Simulation summary

## MgZrPdZn (F-43m), (110) surface, 13.7 Å film
r2SCAN results
work function: 3.89 eV